Si(111) with one H on each top Si atom, etch step (*Si)SiCl3 → *SiCl + SiCl2(g) (SiCl2 leaving; once the site has reacted with 2 HCl), 1.15 nm² cell
functional: transition-state theory on r2SCAN+rVV10
remark: this method missed its lab check on barriers
base-10 logarithm of the rate constant over the barrier, in s⁻¹, at 25 °C: -17.3
base-10 logarithm of the rate constant over the barrier, in s⁻¹, at 250 °C: -4.2
base-10 logarithm of the rate constant over the barrier, in s⁻¹, at 600 °C: 2.8